Computed values

We ran WC on a magnesium dopant on an iron site (Mg_Fe) in ferric fluoride (I4₁/amd) (1-in-8 replacement) (remark: doubtful: the moment doesn't fit the electron count, so bands are partly filled on this k-mesh) and found that its total spin magnetic moment of the cell is 4.726 Bohr magnetons and its maximum atom-resolved spin moment is 3.965 Bohr magnetons. When a vanadium dopant on a silver site in tetragonal silver indium disulfide (1-in-8 replacement) is calculated with r2SCAN (remark: doubtful: the moment doesn't fit the electron count, so bands are partly filled on this k-mesh), the total spin magnetic moment of the cell is 3.277 Bohr magnetons and the maximum atom-resolved spin moment is 2.567 Bohr magnetons.